First-principles data

Q: What does PBE0-D3(BJ) on r2SCAN+rVV10 geometries give for the reaction Zn-O + HBr → Zn-Br + H-O of one molecule with one Zn-O bond in InGaZnO4 glass (one representative bond, r = 1.98 Å, attacked atom Zn (neighbors O ×4), leaving atom O (neighbors Zn ×3, In ×1, angles to the bond 86°/109°/114°)) (remark: a learned potential made the glass)?
A: The calculated HOMO–LUMO gap at Γ of the initial molecule-free cell is 3.24 eV.

Q: What does r2SCAN+rVV10 give for the reaction Se-Se + HBr → Se-Br + H-Se of one molecule with one Se-Se bond in GeSe2 glass (at one 2.34 Å bond picked for a low transition state and for a low product, with the attacked Se bonded to 1 Se and 1 Ge, and the leaving Se to 1 Se and 1 Ge at an angle of 101° to the bond) (remark: a learned potential made the glass; the highest of 2 saddles)?
A: The calculated supercell bandgap at the Γ point in the transition state is 1.35 eV.

Q: What does PBE0-D3(BJ) on r2SCAN+rVV10 geometries give for the reaction Si-O + HCl → Si-Cl + H-O of one molecule with one Si-O bond in densified amorphous SiO2 (at one 1.62 Å bond picked as typical, with the attacked Si bonded to 4 O, and the leaving O to 2 Si at an angle of 139° to the bond) (remark: the glass is a bond-switching model; the attacked bond doesn't fully break)?
A: The calculated supercell bandgap at the Γ point in the transition state is 6.79 eV and the calculated product-state energy gap of the cell at the Gamma point is 6.77 eV.

Task: estimate the PBE0-D3(BJ) on r2SCAN+rVV10 geometries result for the reaction Ge-Se + H2O → Ge-OH + H-Se of one molecule with one Ge-Se bond in GeSe glass (single site selected for low E_TS, d(Ge–Se) = 2.43 Å, θ(Ge–Se–Ge) = 94°, attacked Ge bonded to 2 Se + 2 Ge, leaving Se to 2 Ge) (remark: a learned potential made the glass).
Answer: calculated HOMO–LUMO gap at Γ of the initial molecule-free cell 1.99 eV, calculated E_g (supercell, Γ, pre-reaction complex) 1.94 eV and calculated product-state energy gap of the cell at the Gamma point 1.91 eV

Q: What does r2SCAN+rVV10 give for the reaction Zr-O + NH3 → Zr-NH2 + H-O of one molecule with one Zr-O bond in ZrSiO4 glass (single site chosen for a low-energy TS and product: bond length 1.93 Å, Zr under attack bound to 7 O, departing O bound to 2 Zr with a bond angle of 116°) (remark: a learned potential made the glass; the attacked bond doesn't fully break)?
A: The calculated supercell bandgap at the Γ point in the transition state is 4.17 eV and the calculated product-state energy gap of the cell at the Gamma point is 4.13 eV.

Task: estimate the r2SCAN+rVV10 result for the reaction La-O + NH3 → La-NH2 + H-O of one molecule with one La-O bond in amorphous La2Si2O7 (at one 2.68 Å bond picked as typical, with the attacked La bonded to 7 O, and the leaving O to 1 Si and 3 La at angles of 88°, 102° and 105° to the bond) (remark: a learned potential made the glass).
Answer: calculated HOMO–LUMO gap at Γ of the initial molecule-free cell 4.90 eV, calculated E_g (supercell, Γ, pre-reaction complex) 4.67 eV and calculated product-state energy gap of the cell at the Gamma point 4.35 eV

Task: estimate the PBE0-D3(BJ) on r2SCAN+rVV10 geometries result for the reaction Si-O + H2 → Si-H + H-O of one molecule with one Si-O bond in amorphous Al2SiO5 (at one 1.62 Å bond picked as typical, with the attacked Si bonded to 5 O, and the leaving O to 1 Si and 2 Al at angles of 93° and 132° to the bond) (remark: a learned potential made the glass; the attacked bond doesn't fully break).
Answer: calculated supercell bandgap at the Γ point in the transition state 6.19 eV and calculated product-state energy gap of the cell at the Gamma point 5.96 eV

Q: What does PBE0-D3(BJ) on r2SCAN+rVV10 geometries give for the reaction W-O + HBr → W-Br + H-O of one molecule with one W-O bond in WO3 glass (typical W–O bond (1.69 Å) whose attacked W has 5 O neighbours and whose leaving O has 1 W neighbours) (remark: a learned potential made the glass; its cells are open ones, with large voids; the attacked bond doesn't fully break)?
A: The calculated supercell bandgap at the Γ point in the transition state is 2.11 eV and the calculated product-state energy gap of the cell at the Gamma point is 3.28 eV.

Task: estimate the PBE0-D3(BJ) on r2SCAN+rVV10 geometries result for the reaction Al-O + HF → Al-F + H-O of one molecule with one Al-O bond in amorphous LaAlO3 (at one 1.76 Å bond picked for a low product, with the attacked Al bonded to 4 O, and the leaving O to 2 Al and 1 La at angles of 95° and 121° to the bond) (remark: a learned potential made the glass; the molecule falls apart with no barrier; the attacked bond doesn't fully break).
Answer: calculated product-state energy gap of the cell at the Gamma point 6.14 eV

Q: What does PBE0-D3(BJ) on r2SCAN+rVV10 geometries give for the reaction Zn-O + HCl → Zn-Cl + H-O of one molecule with one Zn-O bond in amorphous Zn2SiO4 (at one 1.92 Å bond picked for a low transition state and for a low product, with the attacked Zn bonded to 4 O, and the leaving O to 1 Si and 2 Zn at angles of 94° and 153° to the bond) (remark: a learned potential made the glass; the molecule splits at another bond first; the attacked bond doesn't fully break)?
A: The calculated product-state energy gap of the cell at the Gamma point is 4.89 eV.

Q: What does PBE0-D3(BJ) on r2SCAN+rVV10 geometries give for the reaction Se-Se + H2 → Se-H + H-Se of one molecule with one Se-Se bond in As2Se3 glass (d(Se–Se) = 2.36 Å for a single typical bond, attacked Se: 1 Se, 1 As, leaving Se: 1 Se, 1 As, 97° to the bond) (remark: a learned potential made the glass)?
A: The calculated HOMO–LUMO gap at Γ of the initial molecule-free cell is 2.72 eV, the calculated E_g (supercell, Γ, pre-reaction complex) is 2.70 eV, the calculated supercell bandgap at the Γ point in the transition state is 2.42 eV and the calculated product-state energy gap of the cell at the Gamma point is 2.66 eV.

Q: What does PBE0-D3(BJ) on r2SCAN+rVV10 geometries give for the reaction In-O + H2S → In-SH + H-O of one molecule with one In-O bond in amorphous In2O3 (at one 2.12 Å bond picked for a low transition state, with the attacked In bonded to 6 O, and the leaving O to 3 In at angles of 93° and 102° to the bond) (remark: a learned potential made the glass; the molecule falls apart with no barrier)?
A: The calculated product-state energy gap of the cell at the Gamma point is 2.55 eV.